## RuTi in Pm$\bar{3}$m, no. 221, Rh dissolved, rich limits set by the pure elements or spontaneous vacancies, ignoring other compounds
RPBE on r²SCAN geometries results
remark: the same calculation in r2SCAN missed its lab check; this route is in doubt
Q (V_Ru mechanism, equilibrium, Ru-rich, from the most stable site): 6.34 eV
Q (V_Ti mechanism, equilibrium, Ru-rich, from the most stable site): 5.23 eV
Q (V_Ru mechanism, equilibrium, Ti-rich, from the most stable site): 4.86 eV
Q (V_Ti mechanism, equilibrium, Ti-rich, from the most stable site): 9.67 eV

## RuSi in Pm$\bar{3}$m, no. 221, Nb dissolved, rich limits set by the pure elements or spontaneous vacancies, ignoring other compounds
DFT (r2SCAN) results
remark: this method missed its lab check; may not be converged with the cell's size; this route is in doubt
Q (V_Ru mechanism, equilibrium, Ru-rich, from the most stable site): 4.38 eV
Q (V_Si mechanism, equilibrium, Ru-rich, from the most stable site): 4.06 eV
Q (V_Ru mechanism, equilibrium, Si-rich, from the most stable site): 4.11 eV
Q (V_Si mechanism, equilibrium, Si-rich, from the most stable site): 4.87 eV